Y2AlGe2 in Immm, No. 71 | DFT (r2SCAN) | shear elastic modulus 56 GPa | Young's modulus of elasticity 138 GPa
Y6C2O2N in C2/m, No. 12 | DFT (r2SCAN) | shear elastic modulus 85 GPa | Young's modulus of elasticity 206 GPa
Mn2N in P42/mnm | DFT (r2SCAN) | shear elastic modulus 68 GPa | Young's modulus of elasticity 171 GPa
W2Tc5Ge2 in I4mm, No. 107 | DFT (r2SCAN) | shear elastic modulus 75 GPa | Young's modulus of elasticity 207 GPa
CsAsO3 in P21/c, No. 14 | DFT (r2SCAN) | shear elastic modulus 10 GPa | Young's modulus of elasticity 26 GPa
Ga3AlAs4 in P3m1, No. 156 | r2SCAN+rVV10 | shear elastic modulus 46 GPa | Young's modulus of elasticity 115 GPa
Cs3CuO3 in P-1, No. 2 | DFT (r2SCAN) | shear elastic modulus 12 GPa | Young's modulus of elasticity 31 GPa
Zn2Ga9AlSiAs2Te11Se2 in P1, No. 1 | r2SCAN+rVV10 | shear elastic modulus 20 GPa | Young's modulus of elasticity 50 GPa
MgS2 in Pa-3, No. 205 | DFT (r2SCAN) | shear elastic modulus 42 GPa | Young's modulus of elasticity 104 GPa
AlTi(BO3)2 in P2/c, No. 13 | r2SCAN+U | shear elastic modulus 107 GPa | Young's modulus of elasticity 273 GPa
MgTi2N3 in C2/m, No. 12 | DFT (r2SCAN) | shear elastic modulus 192 GPa | Young's modulus of elasticity 457 GPa
Cu3Mn3S8 in R-3m, No. 166 | DFT (r2SCAN) | shear elastic modulus 34 GPa | Young's modulus of elasticity 90 GPa
Ru2HfGe in Fm-3m | r2SCAN+rVV10 | shear elastic modulus 116 GPa | Young's modulus of elasticity 301 GPa
Li3MgNiO2F3 in P4/nmm | DFT (r2SCAN) | shear elastic modulus 80 GPa | Young's modulus of elasticity 194 GPa
Ta3Ru in P4/mmm | DFT (r2SCAN) | shear elastic modulus 103 GPa | Young's modulus of elasticity 271 GPa
ScNb2N2 in R-3m | r2SCAN+D4 | shear elastic modulus 109 GPa | Young's modulus of elasticity 286 GPa